Simulation summary

crystal & space group & system & functional & remark & result \\
\hline
HfZrO$_4$ & P$\bar{1}$, triclinic & nitrogen interstitial defect (N$_{i}$), alloy with an ordered atomic arrangement & r²SCAN with HSE06 band edges & a lower state may be missing; the guest may have taken a host atom's site; a further charge may be stable & minimum stable charge state -3 e \\
gas-phase reaction Ta(nBu)Cl4 → TaCl4 + nBu & - & - & r²SCAN-D4//PBE0-D3(BJ) & - & reaction enthalpy for bond cleavage at 298 K 204.8 kJ mol⁻¹ \\
layered hexagonal (held flat) GaN with Sc on 50% of the cation sites, with the dopants confined to every second basal plane & - & stress-free, Ga24Sc24N48 cell & r²SCAN+rVV10 & - & ECN(Sc) 4.7; average bond distance of Sc to its bonded neighbors 2.095 Å; ECN(Ga) 4.7; average bond distance of Ga to its bonded neighbors 2.095 Å; ECN(N) 4.7; average bond distance of N to its bonded neighbors 2.095 Å \\
amorphous InGaZnO4 & - & O atom (neighbours Ga at 1.85 Å (which has 4 O), Zn at 1.97 Å (5 O), In at 2.12 Å (5 O)), defect-free, quenched sample 3, 1 eV broadening, energy scale calibrated to ZnO's measured peak & r²SCAN with a full core hole & not checked against measurements; a learned potential made the glass & O K-edge absorption cross section at the 1st of 3 peaks 1.16 Mb; O K-edge XAS peak cross-section (peak 2 of 3) 0.63 Mb; O K-edge XANES intensity at the top of peak 3 of 3 (as a cross section) 0.48 Mb \\
diamond-cubic Ge & Fd-3m & Pt on Ge's site, net spin 1 μB at charge +1 and 0 μB at charge 0 & HSE06 & the spin is unsure & offset ΔQ of the potential energy curve minima for charge states +1 and 0 2.84 amu^½ Å; max. atomic displacement, +1/0 0.11 Å \\
InGaZnO$_4$:Ce (R3m, 25% substitution on the Ga site, [Ce] = 3.1×10²¹ cm⁻³) & - & Ga/Zn layer-ordered crystal, periodic neutral dopants, pristine r2SCAN cell, no SOC & LAK on r²SCAN geometries & not checked against measurements; dopant states pin the Fermi level, so the carrier count is an estimate & fraction of the conduction band edge state on cerium 18 %; CBM exchange splitting ΔE$_{ex}$ (minority − majority) 0.240 eV \\
gas-phase ion-pair formation e⁻ + Me-amd → CH3NC(CH3)NCH2⁺ + H⁻ + e⁻ & - & parent molecule: the neutral radical of the N,N'-dimethylacetamidinato ligand & ωB97M-V//ωB97X-D3(BJ) & not checked against measurements & minimum energy thermochemically required for the reaction at 0 K 9.34 eV \\
Ta & Im$\bar{3}$m, cubic & uniaxial tension along [111] superimposed on a constant hydrostatic pressure of 4 GPa, other stress components relaxed, stress and strain relative to the hydrostatic state & PBEsol & - & tensile stress (true) at 10% extension 12.9 GPa; tensile stress (true) at 12.5% extension 15.7 GPa; tensile stress (true) at 15% extension 18.7 GPa; tensile stress (true) at 17.5% extension 21.5 GPa; tensile stress (true) at 20% extension 24.1 GPa \\